Computed values

compound; space group; system; measured; theory; remark; result
Ni2Sn2Sb; P-1; Bi substituting for Sb, 1 in 6; -; MACE-MPA-0 (machine-learned potential); -; ΔE_sub 0.5 eV
Ge2 Hf2 Pd1; P4/mbm, No. 127; In at the Ge position (In_Ge), substitution level 1/12; -; BEEF-vdW; doubtful: it includes the strain energy of another functional's geometry; ΔE_sub 1.6 eV
Cs2 Ge1 I4; I4/mmm, No. 139; (100) face, 8.7-Å-thick slab; -; LDA; -; ionization potential 4.8 eV
Co1 Ru1 Ta1 Ti1; Pmmm, No. 47; Mn at the Co position (Mn_Co), substitution level 1/8; -; PBEsol+DMFT; -; "largest screened d-shell local moment in the paramagnetic phase 1.050 Bohr magnetons; max. instantaneous d moment 1.840 Bohr magnetons"
Al4 Ni2 Pt1 Ru1; P4mm, No. 99; (110) face, 10.6-Å-thick slab; -; r2SCAN; -; "average nearest-neighbor distance 2.482 angstrom; slab thickness between the outermost nuclei 8.700 angstrom; separation of the closest pair of atoms 2.377 angstrom"
Fe2 O9 Sc1 Sr3; P-3m1, No. 164; -; -; r2SCAN; -; "unit-cell parameter a 5.488 angstrom; lattice constant c 6.738 angstrom"
cubic gallium monophosphide; -; Bi at the P position (Bi_P), substitution level 1/16; GaP (F-43m): band gap 2.24 eV (p-type); DSH+SOC; -; "calculated widest band gap in the vicinity of the Fermi level 1.710 eV; calculated E_LUMO − E_HOMO 1.710 eV"
Ti2Ru; Cmcm; (010) surface, 13.2 Å film; -; HSE06; doubtful: it includes the strain energy of another functional's geometry; surface energy σ 2.7 J/m^2
Ag5 In1; R3m, No. 160; Sn at the In position (Sn_In), substitution level 1/4; -; HSE06; -; ΔE_sub 0.3 eV
In2 O7 Sn2; C2/m, No. 12; -; -; MACE-MPA-0 (machine-learned potential); -; Debye temperature (elastic) 321.7 K
vanadium metal; Im-3m, No. 229; -; -; r2SCAN+SOC; -; density of states within about 0.4 eV of the Fermi energy 1.611 states/eV per atom
MoMnIrSi; F-43m; -; -; vdW-DF; doubtful; calculated band-gap energy 0.0 eV
Cd1 P1 Pt5; P4/mmm, No. 123; neutral Cd on the P site (Cd_P), 28-atom supercell; -; r2SCAN+SOC; -; density of states within about 0.4 eV of the Fermi energy 0.563 states/eV per atom
bismuth orthoborate; P2_1/c, No. 14; Hf at the Bi position (Hf_Bi), substitution level 1/8; -; HSE06; doubtful: two programs disagree under PBEsol; ΔE_sub -4.9 eV
Ga1 In1 Te1; -; (11-20) film, roughly 8 angstroms thick; -; HSE06; -; calculated band-gap energy 0.0 eV
Hg3S2Se; Cmc21; -; -; r2SCAN; -; calculated band-gap energy 0.0 eV